Simulation summary

| Crystal | Symmetry | System | Functional | Remark | Result | measured |
|---|---|---|---|---|---|---|
| polar orthorhombic (Pca21) ZrO2 | - | (001) film biaxially strained by +1%, P reversal in 32 f.u., lowest path found, path unconstrained | HSE06 on r2SCAN+rVV10 geometries | not checked against measurements | ferroelectric switching barrier 41.4 meV per formula unit | - |
| Ru-Al compound RuAl | Pm-3m | S(i) diffusion | r2SCAN + harmonic transition-state theory | not checked against measurements; most of the impurity would be trapped at vacancies, so a measured diffusivity would be lower | log10 of the diffusion coefficient in m²/s at 100 °C -21.1; log10 of the diffusion coefficient in m²/s at 400 °C -14.3; log10 of the diffusion coefficient in m²/s at 800 °C -11.1; Arrhenius activation energy Ea of diffusion at 400 °C 1.13 eV; log₁₀[D₀/(m² s⁻¹)] at 400 °C -5.8 | - |
| t-ZrO2:Sr (P42/nmc) with 3.12% Sr on the cation sublattice and 1.56% charge-compensating V_O on the O sublattice | - | on a (001) polar-phase template at -3% epitaxial strain, in its own energetically favored orientation, one Zr31SrO63 quasirandom configuration | r²SCAN | not checked against measurements | smallest pseudocubic lattice constant 4.925 Å; intermediate-length cell edge in the pseudocubic setting 5.138 Å; longest pseudocubic lattice constant 5.278 Å | - |
| Ti2TlC MAX phase | - | - | r²SCAN | - | unit cell dimension a 3.161 Å; unit-cell parameter c 14.114 Å | a = 3.15, c = 13.98 Å (MAX phase) |
| alpha-quartz SiO2 | P3_221 | vacant oxygen site, M_tot = 0 μ_B at q = 0, M_tot = 1 μ_B at q = -1 | HSE06 | the same atoms are lower as another defect | ΔQ in the one-dimensional configuration coordinate diagram (0/-1) 4.39 amu^½ Å; maximum atomic displacement between charge states 0 and -1 0.50 Å | - |
| Y-doped wurtzite Al0.75Sc0.25N with Y on 16.7% of cation sites | - | (0001) film, +2% epitaxial strain, one Al28Sc12Y8N48 SQS supercell | LDA | not checked against measurements | piezoelectrically stiffened longitudinal sound velocity along the c axis 7.75 km s⁻¹ | - |
| fcc Cu(100) surface with one O adatom per surface cell | - | surface cell area 102 Å² | PBEsol + Boltzmann transport | the same calculation in r2SCAN missed its lab check | diffuse scattering fraction 1 - p (0 for specular scattering) 0.371; Δρ·d per surface, thick-film limit 4.25 μΩ cm nm; diffuse electron scattering cross section per defect 37.3 Å²; rise in ρd above the clean-surface value, normalised to one defect per nm² 4.28 μΩ cm nm | - |
| 4H-SiC | - | silicon self-interstitial, 4H polytype, charge +2, atom: Si with 3 C at 1.86 Å and 6 Si at 2.30 to 2.36 Å, part of the defect | r2SCAN ΔSCF | such values missed their lab check; the frozen core may make Si's shifts 10 to 20% too large | Si 2p core-level binding energy shift relative to the average over Si sites in the perfect crystal 0.86 eV; initial-state contribution to the Si 2p core-level shift relative to the average over Si sites in the perfect crystal 1.07 eV; screening contribution to the Si 2p binding-energy shift vs. the silicon site average in the pristine crystal -0.21 eV | - |
| gas-phase reaction Ru(hfac)2(CO)2 → Ru(hfac)(CO)2 + hfac | - | hfac: hexafluoroacetylacetonate | a collision-limit estimate on PBE0-D3(BJ) with Lindemann falloff | not checked against measurements | common logarithm of an upper bound to k in s⁻¹ at 300 °C, N2 bath gas at 100 Pa -7.1 | - |
| loss of one F atom from adsorbed MoO2F to the Mo(110) surface, leaving MoO2* and F*, at a carbon precoverage of 7.1 atoms per nm² | - | slab area 1.12 × 10⁻¹⁴ cm² per cell | harmonic transition-state theory on rev-vdW-DF2 | this method missed its lab check on clean surfaces' barriers; the surface itself rearranges; the layer rearranges into a higher form than its reference, and a lower one may exist; the layer has a lower arrangement that the search missed; the barrier may be too high, as the path starts above the reactants' lowest state; the search may have missed a lower arrangement of the layer; may include a further rebuilding of the surface; DFT didn't follow the whole path | log10 kb (s⁻¹ per site, unit coverages) at 300 °C -0.4 | - |
| bixbyite In2O3 | - | sulfur-for-oxygen substitution, M_tot = 0 μ_B at q = +2, M_tot = 1 μ_B at q = +1 | DD-r2SCAN | a lower electronic state was found; one charge is never the lowest (negative U); such values missed their lab check | Franck–Condon relaxation energy in charge state +2 after a vertical transition from charge state +1 2.51 eV; HR factor, q = +2, starting at the q = +1 geometry 53; accepting-mode phonon energy ħΩ for charge state +2, along the +2/+1 configuration coordinate 46 meV; accepting-mode phonon energy ħΩ for charge state +1, along the +2/+1 configuration coordinate 25 meV | - |
| H atom loss from gaseous InH2(PH3) to form InH(PH3) | - | - | ωB97M-V//ωB97X-D3(BJ) | not checked against measurements | dissociation energy at 0 K 1.59 eV | - |
| shorted MFM stack of RhAl(110)/o-ZrO2(001) (Pca21)/RhAl(110) | - | 8 cation planes thick, CsCl-type RhAl strained to fit the film, abrupt single-domain model, polarization counted from cubic fluorite, at the interface that the polarization points away from | r2SCAN+rVV10 | not checked against measurements | interplanar distance from the film's interfacial cation layer to the nearest electrode plane 2.85 Å; electrode rumpling (first atomic layer) 0.33 Å; σ_Bader (electrode half next to the interface) 4.03 e/nm²; average net Bader charge of the outermost O in the film -1.45 e; maximum vertical offset Δz of the film's O from its outermost cations (positive toward the electrode) 1.81 Å | - |
| amorphous Ta2O5 with 4.7 OH/nm² | - | reaction O-H* + Ru(C6H6)(chd) → O-Ru(chd)(C6H6·H)* (Ru(C6H6)(chd) = (benzene)(1,3-cyclohexadiene)ruthenium), 1.27 nm² supercell, gas pressure 10 Pa | transition-state theory on ωB97M-V//r2SCAN+rVV10 | r2SCAN+rVV10 missed its lab check on sticking probabilities; a lower path may exist; one patch of a glass that a learned potential made; the slab has a lower form; with estimated vibrations | base-10 logarithm of the unimolecular rate constant from the adsorbed state in s⁻¹ at 250 °C -3.2 | - |
| amorphous Si3N4 film surface with NH2 and NH site densities of 4.3 and 4.3 nm⁻², respectively | - | reaction N-H* + Ru(EtCp)2 → N-Ru(EtCp)* + EtCpH (Ru(EtCp)2 = bis(ethylcyclopentadienyl)ruthenium) at a full inhibitor layer of butyltrihydroxysilane (bound by Si(nBu)(OH)3 + NH2* → SiC4H11O3* + NH3; 3.4 per nm²), 1.16 nm² supercell, gas pressure 10 Pa | transition-state theory on rev-vdW-DF2//r2SCAN+rVV10 | not checked against measurements; from a constrained structure, not a true saddle; its edge-sharing tetrahedra may be unusually reactive; one patch of a glass that a learned potential made; the slab has a lower form; with estimated vibrations | base-10 logarithm of the unimolecular rate constant from the adsorbed state in s⁻¹ at 250 °C -49.4 | - |
| amorphous Al2O3 with 7.2 OH per nm² | - | MoO2Cl2 adsorbed on a full inhibitor layer of isopropanol (bound by iPrOH + OH* → C3H7O* + H2O; 3.6 per nm²), 1.11 nm² cell | ωB97M-V//r2SCAN+rVV10 | not checked against measurements; one patch of a glass that a learned potential made; the slab has a lower form | non-dissociative adsorption energy (negative if bound) -0.66 eV | - |
| zinc-blende BAs | - | tantalum-for-boron substitution | DD-RSH-CAM | - | r_min(Ta–B), charge state q = -1 2.12 Å; tantalum displacement from the lattice site in the -1 charge state 2.03 Å; r_min(Ta–B), charge state q = -2 2.11 Å; tantalum displacement from the lattice site in the -2 charge state 2.07 Å | - |
| AlN(0001) with a mixed 3:1 NH2:NH3 termination covering all outermost Al atoms | - | etch step *Al + *NH2 + HI(g) → *Al-I + NH3(g) (HI turning NH2 into NH3), simulation box with 1.00 nm² in-plane area | HSE06-D3(BJ)//r2SCAN+rVV10 | not checked against measurements; a higher saddle may lie on the way; the polar slab has an unscreened field; the saddle covers only a later part of the step; the saddle may be that of another motion | activation energy Ea referenced to the path's starting point 0.40 eV; barrier height relative to the separated reactants -0.19 eV | - |
| cubic Y2O3 | Ia-3 | B migration by the interstitial mechanism, path: the lowest for long-range travel, charge +3 | r²SCAN | a rival form or path lies close; not checked against measurements | lowest principal component of the activation elastic dipole tensor, transition state minus the orientation average of the ground state (positive if the crystal expands) -10.9 eV; intermediate principal value of the saddle-point elastic dipole tensor relative to the orientation-averaged ground state (positive = expansive) 0.1 eV; ΔP_max, largest principal elastic dipole of the transition state after subtracting the orientation-averaged ground-state dipole (positive for dilatation of the crystal) 1.5 eV | - |
| α-quartz GeO2 | P3121 | vacancy of O next to a vacancy of O, charge +1, spin 1/2, about C1 symmetry, nucleus: O with 2 Ge at 1.73 to 1.78 Å, 1.78 Å from the atom with the most spin, the lower in isotropic coupling's size of 2 such | HSE06 | this charge is never the stable one | isotropic ¹⁷O HFCC -0.12 MHz; ¹⁷O axial hyperfine parameter b with A∥ = a + 2b -15.1 MHz; electric quadrupole interaction constant eQV_zz/h of O-17 -7.23 MHz; EFG asymmetry parameter η 0.65; net unpaired spin inside the atomic Voronoi polyhedron 0.082 electrons; atomic s spin population ρs (PAW sphere) 0.001 electrons | - |
| gaseous AlEt3 | - | name: triethylaluminium | ωB97M-V//ωB97X-D3(BJ) | - | C 2p component of the MO emptied upon vertical ionization 72 %; H 1s component of the MO emptied upon vertical ionization 13 %; Al 3p component of the MO emptied upon vertical ionization 10 %; r_rms (ionized orbital, vertical ionization) 2.1 Å | - |
| Pd/Si-terminated Fe2P-type Pd2Si(0001) roughened by 0.5 monolayer of its own atoms on random lattice sites | - | mean of 2 samples, cut with its top layer 1.75 Å above the next (Pd/Si) layer, termination variant 1, 145 Å² surface cell | PBEsol + Boltzmann transport | the same calculation in r2SCAN missed its lab check on pure metals | diffuse scattering fraction 1 - p (0 for specular scattering) 0.715; Δρ·d per surface, thick-film limit 37.05 μΩ cm nm | - |
| otherwise Cl-terminated Si(001)-(2×1) | - | reaction Ge2H6(g) → Ge2H5* + H* (dissociative adsorption) at the two atoms of one dimer (bare Si and bare Si), simulation box cross-sectional area: 2.36 nm2 | HSE06-D3(BJ)//r2SCAN+rVV10 | r2SCAN+rVV10 missed its lab check on barriers | intrinsic activation energy (adsorbed state to transition state) 0.29 eV; ETS relative to the separated reactants -0.67 eV; reverse barrier 2.23 eV | - |
| unsupported 5-cation-layer (111) slab cleaved from ferroelectric o-HfO2 (Pca21) | - | c as the polar axis, uptake of 1 H2O per surface plus transfer of 1 H⁺ from the positive to the negative surface, cell area 45 Å² | r2SCAN+rVV10 | not checked against measurements; sensitive to the arrangement of H | electron potential energy in vacuum outside the positive polar surface minus that outside the negative one 0.64 eV; ΔIP vs. bare film (bulk VBM reference, mean of both surfaces) -0.70 eV | - |
| two-atom system of uncharged F and Fe in free space | - | lowest-energy electronic solution found, vs. two non-interacting atoms | scalar-relativistic LDA | not checked against measurements | pair interaction energy at an interatomic distance of 0.9 Å 44.88 eV; pair interaction energy at an interatomic distance of 1 Å 24.94 eV; pair interaction energy at an interatomic distance of 1.1 Å 12.17 eV; pair interaction energy at an interatomic distance of 1.2 Å 3.853 eV; pair interaction energy at an interatomic distance of 1.3 Å -1.042 eV; pair interaction energy at an interatomic distance of 1.4 Å -3.771 eV | - |
| interstitial F atom in the subsurface layers of the Al/Sc-terminated Al3Sc(111) slab | - | fluorine overlayer of 10.3 atoms/nm² (9 per cell), most loosely bound atom at its most stable interstitial site 2.15–4.3 Å deep, others left adsorbed | r2SCAN+rVV10 on rescaled rev-vdW-DF2 geometries | the same calculation in rev-vdW-DF2 missed its lab check on pure metals; reference state: metastable, as a structure with a displaced host atom lies lower | energy relative to the adsorbed state F* 2.45 eV | - |
| amorphous indium gallium zinc oxide with an atomic ratio of In:Ga:Zn = 5:1:3 | - | O atom (bonded to 2 In, 1 Ga and 1 Zn; 2.94 Å from the defect) at an O vacancy holding one H (charge +1; as H on metal; the missing O was bonded to 1 Ga and 2 Zn; nearest metals Ga at 1.8 Å, Zn at 2.0 Å, Zn at 2.3 Å, Zn at 2.9 Å and Zn at 3.2 Å) | LAK on r2SCAN geometries | such values missed their lab check; a learned potential made the glass | ¹⁷O quadrupolar coupling constant C_Q 1.99 MHz | - |
| an adlayer of atomic Br on Si/Ti-terminated C54-TiSi2(131) (axes a < b < c) | - | 1.11 nm² cell | harmonic free energies on optB88-vdW//rev-vdW-DF2 | not checked against measurements; rough, and ignores reactions | equilibrium θ under Br2 (10 Pa, 200 °C) 8.1 per nm²; equilibrium θ under Br2 (10 Pa, 300 °C) 8.1 per nm²; equilibrium θ under Br2 (10 Pa, 400 °C) 8.1 per nm² | - |
| C2 adsorbed on Si-terminated ZrSi2(021) (axes c < a < b) | - | - | rev-vdW-DF2 | - | Bader charge on the adsorbate (net) -2.30 e; ΔWF on adsorption, 0.92 nm² per adsorbate -0.15 eV; highest harmonic vibrational frequency of the adsorbate 1738 cm⁻¹ | - |
| HBr/anatase-TiO2(101) (coverage 3.4 nm⁻², clean starting surface) | - | removal of one surface atom as H2O(g), periodic surface cell, 1.16 nm² in area | HSE06//r2SCAN+rVV10 | not checked against measurements; an upper bound | removal energy of the most easily removed site found, with surface species providing any ligands 1.28 eV | - |
| gas-phase reaction MoOF4 + SiH3OH → MoO(OSiH3)F3 + HF | - | second reactant: a molecular model of a lone silanol, in its smallest model; surface modeled: silica | CCSD(T)//ωB97X-D3(BJ) | not checked against measurements; its basis overbinds saddles with such heavy atoms, so the barrier is probably too low | singlet TS enthalpy relative to isolated reactants (T = 298 K) 4.3 kJ/mol | - |
| zinc indium gallium oxide (ZnInGaO4) | R3m | magnesium-for-indium substitution, modeled as ordered, net charge +1 per defect, ignoring phonon scattering by free carriers, mean over all directions | HSE06 (partly with r2SCAN force constants) + T-matrix and Boltzmann transport | the same calculation in r2SCAN missed its lab check on dopants that give free carriers; the defect's scattering is probably a little low; the real, disordered material conducts heat much less well | defect density required to reduce the lattice thermal conductivity by 10% at room temperature 2.8e+19 per cm³; defect density required to reduce the lattice thermal conductivity by 50% at room temperature 4.8e+20 per cm³ | - |